Computed values

| Crystal | Space group | System | Method | Remark | Result |
|---|---|---|---|---|---|
| MnNi5Li2O8 | No. 71 | - | r2SCAN+U | - | bulk modulus 176 GPa |
| In13Au8Hf3 | No. 160 | - | DFT (r2SCAN) | - | crystallographic density Dx 10.84 g cm⁻³; decomposition energy ΔEd (compound minus competing phases) 22 meV per atom; cohesive energy 3.60 eV atom⁻¹; D(EF) 0.27 per eV per atom |
| Mo2ZnO4 | No. 227 | - | r2SCAN+U | - | crystallographic density Dx 6.34 g cm⁻³; decomposition energy ΔEd (compound minus competing phases) -16 meV per atom |
| BaCoPd4 | P-6m2 | (20-21) surface | DFT (PBEsol) | - | surface formation energy 1.32 J/m^2 |
| silver pyrotungstate (Ag2W2O7) | No. 36 | - | hybrid DFT (HSE06) | - | enthalpy of formation -1.54 eV atom⁻¹ |
| chromium disulfide (CrS2) | No. 122 | - | r2SCAN+rVV10 | - | largest local moment 2.10 μ_B; μ_0M_s 0.35 T; magnitude of the spin polarization at the Fermi level 100 %; energetic preference for ferromagnetism over the lowest-lying alternative ordering 89 meV per magnetic atom |
| W2Fe2O9 | No. 11 | - | DFT (r2SCAN) | - | net magnetic moment μ 0.00 Bohr magnetons per atom |
| Mg2OF2 | No. 166 | - | the RPA on formation and cohesion (on r2SCAN's orbitals) | - | RPA energy of formation ΔEf -3.44 eV atom⁻¹; cohesive energy in the random-phase approximation 4.77 eV atom⁻¹ |
| MoGaZn2N4 | No. 31 | double counting: fixed, bands: r2scan, kelvin: 600 | r2SCAN+DMFT at 600 K with a fixed double counting | - | spectral weight on magnetic ions normalised to the total at the poorer edge of the DMFT energy gap, assigned 0 if there is no gap or a broad band sets it 0.00 % |
| NaSrMgBiSe | P4/nmm | - | vdW-DF3-opt2 | - | net magnetic moment μ 0.00 Bohr magnetons per atom |
| RhV2O5 | C2/c | - | r2SCAN+U | - | largest local moment 1.13 μ_B; μ_0M_s 0.42 T; magnitude of the spin polarization at the Fermi level 100 %; energetic preference for ferromagnetism over the lowest-lying alternative ordering 21.9 meV per magnetic atom |
| YScZrO5 | P21/c | - | DFT (r2SCAN) | - | enthalpy of formation -3.78 eV atom⁻¹ |
| CrTa15C16 | No. 229 | - | DFT (r2SCAN) | - | crystallographic density Dx 13.93 g cm⁻³; decomposition energy ΔEd (compound minus competing phases) 7 meV per atom; cohesive energy 8.28 eV atom⁻¹; D(EF) 0.32 per eV per atom |
| TmTe2 | No. 129 | - | DFT (PBEsol) | - | elastic shear modulus 26.8 GPa; E-modulus 71 GPa |
| Mn3Si6O16 | No. 2 | - | r2SCAN+U+rVV10 | - | elastic shear modulus 32 GPa; E-modulus 82 GPa |
| SnCoO4 | No. 2 | - | r2SCAN+U+rVV10 | - | crystallographic density Dx 6.50 g cm⁻³; decomposition energy ΔEd (compound minus competing phases) 122 meV per atom |
| AlInSrO4 | No. 62 | - | DFT (r2SCAN) | - | average volume per atom 12.6 Å3/atom |
| YCoTi2N4 | P21/m | - | DFT (r2SCAN) | - | computed band gap Eg 0.00 eV |
| CuNb2B2 | No. 127 | nonmagnetic calculation | DFT (r2SCAN) | - | enthalpy of formation -0.53 eV atom⁻¹ |
| HgTeS3 | No. 161 | - | DFT (r2SCAN) | - | net magnetic moment μ 0.00 Bohr magnetons per atom |
| HgAuSrNaAs2 | No. 11 | - | r2SCAN+rVV10 | - | net magnetic moment μ 0.00 Bohr magnetons per atom |
| cobalt(II) pyroarsenate (Co2As2O7) | No. 143 | - | r2SCAN+U | the crystal is unstable | energy cost of O2 loss -0.85 eV per molecule |
| (100)-oriented cubic lead(II) zirconate surface | - | - | DFT (r2SCAN) | - | ionization potential 5.48 eV |
| Hf8Mo8Te35 | P-3 | no spin | r2SCAN+rVV10 | - | enthalpy of formation -0.58 eV atom⁻¹ |
| (001)-oriented CuMn2 surface | No. 71 | - | DFT (r2SCAN) | - | surface formation energy 1.99 J/m^2 |
| InMg5Sr | No. 129 | nonmagnetic calculation | DFT (r2SCAN) | - | enthalpy of formation -0.17 eV atom⁻¹ |
| Mg15CaSi8 | No. 160 | - | DFT (r2SCAN) | - | elastic shear modulus 42 GPa; E-modulus 99 GPa |
| SrZnTe2 | P42/mmc | - | DFT (r2SCAN) | - | enthalpy of formation -1.12 eV atom⁻¹ |
| Ru2InO6 | No. 136 | double counting: following, bands: r2scan, kelvin: 600 | r2SCAN+DMFT at 600 K | - | spectral weight on magnetic ions normalised to the total at the poorer edge of the DMFT energy gap, assigned 0 if there is no gap or a broad band sets it 0.00 % |
| PtPd3Mn4 | No. 139 | - | DFT (r2SCAN) | - | largest local moment 4.10 μ_B; μ_0M_s 0.00 T; magnitude of the spin polarization at the Fermi level 0.00 %; energetic preference for ferromagnetism over the lowest-lying alternative ordering -168 meV per magnetic atom |
| Hg2PbF6 | No. 150 | - | DFT (r2SCAN) | - | elastic shear modulus 22 GPa; E-modulus 58 GPa |
| MgGa2GeN4 | Cmc21 | - | DFT (r2SCAN) | - | crystallographic density Dx 5.26 g cm⁻³; decomposition energy ΔEd (compound minus competing phases) 2 meV per atom; cohesive energy 4.49 eV atom⁻¹ |